Computed values

non-crystalline 62.8HfO2–16.3Bi2O3–20.9SiO2 (mol%) by r²SCAN+rVV10 (remark: a learned potential made the glass) -> density 8.04 g/cm³
non-crystalline Ge16Sb7Se70Te7 by r²SCAN+rVV10 (remark: a learned potential made the glass) -> density 4.435 g/cm³, Young's modulus 13.843 GPa, mean coordination 2.423, mean bond length 2.445 Å, formation energy -0.102 eV/atom
non-crystalline Ge20Sb15Te37Se28 by r²SCAN+rVV10 (remark: a learned potential made the glass) -> density 5.18 g/cm³
a-Zr73W27 by r²SCAN (remark: a learned potential made the glass) -> density 9.07 g/cm³